DFT results

mBEEF gives ZrTe [P-6m2] (+0.8% biaxial strain in the (10-10) plane) a density of states within about 0.2 eV of the Fermi level of 0.143 states/eV per atom, an energy relative to the unstrained cell of 1.403 meV/atom and a mean in-plane stress, positive in tension of 1.305 GPa.
r2SCAN+rVV10 gives Hf2TiS3Se3 [R3] a volume of 22.8 Å³ per atom.
PBEsol+D3(BJ) predicts that orthorhombic ordered Sr0.5Ca0.5I2 [#65] has a volume of 42.3 Å³ per atom.
r²SCAN gives monoclinic HgI4Ti2 [#12] a highest zone-centre vibration of the computed cell of 272.6 cm⁻¹.